Calculations on a neutral O interstitial in Ca8Y [I4/mmm] (27-atom cell) with HSE yield a density of states within about 0.4 eV of the Fermi energy of 0.854 states/eV per atom. With HSE, we obtain for orthorhombic IrTa [Pmma] a density of states within about 0.4 eV of the Fermi energy of 0.608 states/eV per atom.